Simulation summary

- AlIr5V4 (P4/mmm): r2SCAN (remark: metallic, and in good metals electrons carry most of the heat) K/μ 1.86, vl 5.65 km s⁻¹, vt 3.16 km s⁻¹, average elastic wave velocity vm 3.52 km s⁻¹, Debye temperature 438 K, minimum phonon thermal conductivity 1.2 W/(m·K)